Computed values

Compound & Space group & Method & Mean electron mass [m_e] \\
\hline
RaLa2Fe2O7 & I4/mmm & r2SCAN+U & 22.00 \\